Simulation summary

Calculations on an ordered monolayer of the sulfonic acid C6H6O3S (R-SO3H → RSO3* + ½ H2, R = phenyl) on pristine (111) facet of Cu (3.64 molecules/nm², 1 per cell) with rev-vdW-DF2 (remark: this kind of calculation missed its lab check) yield a monolayer thickness d between the uppermost atoms of the uncoated substrate and of the molecules, neglecting H of 6.4 Å. With rev-vdW-DF2, we obtain for an ordered monolayer of the alcohol C8H18O (R-OH → RO* + ½ H2, R = octyl) on pristine (110) facet of W (4.04 molecules/nm², 2 per cell) (remark: this kind of calculation missed its lab check) a monolayer thickness d between the uppermost atoms of the uncoated substrate and of the molecules, neglecting H of 9.1 Å.